Simulation summary

## low-density a-InGaZnO₄ (ρ = 4.75 g/cm³), Ga atom (bonded to 4 O; 2.68 Å from the defect) at interstitial H (charge -1; as H on metal; nearest metals In at 1.8 Å, Ga at 2.7 Å, Zn at 2.8 Å, Ga at 3.1 Å and In at 3.3 Å)
r2SCAN meta-GGA results
remark: not checked against measurements; a learned potential made the glass; usually not the lowest form at this charge; without the cell's charged background, about 0.2 eV higher per unit of positive charge; with the core hole its sign may differ
Ga 1s BE shift (initial state only) vs. mean Ga BE of the defect-free film: 0.03 eV
Ga 1s binding energy shift without final-state effects, relative to the same atom in the absence of the defect: -0.23 eV